DFT results

| crystal | symmetry | case | method | remark | result | measured |
|---|---|---|---|---|---|---|
| HfPtSi2 | #31 | neutral silicon-on-platinum antisite defect (SiPt), 32-atom cell | DFT (PBEsol) | - | mean outward shift of the defect site's first shell of neighbours 0.058 Å; largest shift of a host atom 0.209 Å | - |
| CoPtSi4 | #166 | (11-20) slab, 3.9 Å film | DFT-LDA | doubtful: it includes the strain energy of another functional's geometry | surface energy 1.67 J/m² | - |
| MgO3Zn2 | #36 | gallium at the zinc position (GaZn) (site 2 of 2), 1 in 8 | DFT (PBE) | - | substitution energy 0.08 eV | - |
| titanium monosilicide | #65 | neutral missing silicon atom (VSi), 32-atom cell | DFT (PBEsol) | - | density of states within about 0.4 eV of the Fermi level 0.672 states/eV per atom | - |
| HfZr2GeO8 | Pm | - | DFT (PBEsol) | - | lattice constant a 6.319 Å; lattice constant b 3.925 Å; lattice constant c 9.367 Å | - |
| BGe2PRu8 | #107 | - | revTPSS | - | density of states within about 0.4 eV of the Fermi level 0.867 states/eV per atom | - |
| Hf3O8Ti | #71 | (001) slab, 10.0 Å film | DFT-LDA | - | surface energy 1.30 J/m² | - |
| InGaNAs | P3m1 | (11-20) surface, 3.7 Å film | r2SCAN meta-GGA | - | electron affinity 3.45 eV | - |
| Nb3V | #51 | (100) slab, 8.0 Å film | PET-OMat-S (machine-learned potential) | - | surface energy 2.15 J/m² | - |
| GeHfO4 | Cmmm | (100) surface, 6.6 Å film | PET-OMat-S (machine-learned potential) | - | surface energy 0.63 J/m² | - |
| CdCuHf2O6 | #146 | - | DFT (PBEsol) | doubtful | net magnetic moment 0.10 μB per atom | - |
| wurtzite InN | P63mc | (10-10) surface, 12.4 Å film | rSCAN | - | electron affinity 5.03 eV | InN (P63mc): electron affinity 5.8 eV |
| GeO4Si | #65 | nitrogen at the oxygen position (NO) (next to 2 Ge and 1 Si), 1 in 16 | DFT-LDA | doubtful: it includes the strain energy of another functional's geometry | substitution energy 4.14 eV | - |
| Sn2S3Se | Imm2 | - | PW91 | - | calculated band gap 0.65 eV | - |
| AsIn2P | #160 | (11-20) slab, 6.4 Å film | PBE+D3(BJ) | - | surface energy 0.77 J/m² | - |
| AlSn3TiW | #9 | - | revTPSS | - | calculated band gap 0.00 eV | - |
| InGaAl4P4As2 | C2 | - | r2SCAN meta-GGA | - | density 3.553 g/cm³; mean distance to the nearest neighbour 2.406 Å; lattice constant a 5.616 Å; lattice constant b 16.78 Å; lattice constant c 5.616 Å; β of the conventional cell 90.11 ° | - |
| Al4AuCu | #97 | - | PET-OMAD-S (machine-learned potential) | - | elastic constant C44 24.68 GPa | - |
| t-zirconia | - | (100) slab, 10.9 Å film | r2SCAN meta-GGA | - | electron affinity 2.06 eV | ZrO2 (phase not stated): electron affinity 2.5 eV |
| GaIn2N6Sc3 | #12 | - | DFT (PBE) | - | formation energy -0.78 eV per atom | - |
| CGeSi2 | #156 | (11-20) slab, 3.5 Å film | RPBE | - | calculated smallest direct gap 0.663 eV | - |
| wurtzite indium arsenide | #186 | (10-10) slab, 15.1 Å film | r2SCAN meta-GGA | - | ionization potential 5.11 eV | InAs (F-43m): ionisation energy 5.3 eV (photoemission threshold) |
| MoS6Se2SnW2 | - | free-standing 2D crystal | GFN1-xTB (tight binding) | - | density of states within about 0.4 eV of the Fermi level 0.398 states/eV per atom | - |
| C3Ge4Si | #156 | (11-20) slab, 6.7 Å film | PW91 | - | density of states within about 0.2 eV of the Fermi level 0.234 states/eV per atom | - |
| CSi2N4 | P21/m | (010) surface, 6.9 Å film | DFT (PBE) | - | ionization potential 5.20 eV | - |
| silver | #225 | (001) slab, 8.3 Å film | DFT-LDA | doubtful: it includes the strain energy of another functional's geometry | surface energy 1.25 J/m² | Ag (Fm-3m): mean surface energy 1.12 J/m² (polycrystal) |
| 3C-silicon carbide | - | (110) slab, 9.2 Å film, hydrogen-capped | rSCAN | - | electron affinity 2.93 eV | - |
| AlIn2N6Sc3 | #99 | neutral missing scandium atom (VSc) (site 2 of 3), 48-atom cell, from the pure elements | MACE-MPA-0+D3(BJ) (machine-learned potential) | - | formation energy 6.80 eV | - |
| lithium zinc antimonide | #186 | (11-20) slab, 8.7 Å film | DFT (PBE) | - | electron affinity 3.26 eV | - |
| CdHgMgS3 | #156 | - | r2SCAN meta-GGA | - | calculated widest gap near the Fermi level 1.129 eV; calculated gap between filled and empty levels 1.129 eV | - |
| gadolinium oxyselenide | #164 | (11-20) slab, 5.8 Å film | DFT (PBEsol) | - | electron affinity 2.76 eV | - |
| C2LiMo | #166 | (11-20) slab, 4.6 Å film | DFT-LDA | - | density of states within about 0.2 eV of the Fermi level 0.495 states/eV per atom | - |